First-principles data

- a-HfO₂ surface, F surface density 6.7 nm⁻², reaction HfBr4* → Hf vacancy + HfBr4(g) at a top Hf atom (originally bonded to 5 F and 1 O), 1.19 nm² surface cell: RPBE//r²SCAN+rVV10 (remark: not checked against measurements; a state may be metastable; one patch of a glass that a learned potential made; the surface is metastable, as it has a lower form) desorption energy of the etch product 0.96 eV
- ScF3(100) at its sixfold site, reaction ScCl2* + F* → Sc vacancy + ScFCl2(g) at a top Sc atom (originally bonded to 6 F), 1.62 nm² cell: RPBE//r²SCAN+rVV10 (remark: not checked against measurements; includes a rearrangement of the surface; the vacancy's form may be peculiar to r2SCAN+rVV10) desorption energy of the etch product 3.57 eV
- β-ZrF4(100), reaction Zr(HCOO)2* + 2 F* → Zr vacancy + ZrF2(HCOO)2(g) at a top Zr atom (originally bonded to 6 F), 1.54 nm² cell: rev-vdW-DF2//r²SCAN+rVV10 (remark: not checked against measurements) desorption energy of the etch product 3.37 eV
- fluorinated α-Al₂O₃ (0001) surface with an F coverage of 15.3 nm⁻², reaction AlI2* + F* → Al vacancy + AlFI2(g) at a top Al atom (originally bonded to 3 O and 3 F), 1.37 nm² surface cell: r²SCAN+rVV10 (remark: not checked against measurements) desorption energy of the etch product 1.58 eV